Simulation summary

Within DFT-r2SCAN, VTiSi$_{2}$ in Pmn2$_{1}$, #31 is found to have a density of 4.654 g/cc, a ⟨d$_{NN}$⟩ of 2.437 angstrom, a unit-cell edge length a of 3.621 angstrom, a lattice parameter b of 6.259 angstrom, a lattice parameter c of 4.880 angstrom and an average nearest-neighbor distance at the 7-coordinate V site of 2.519 angstrom.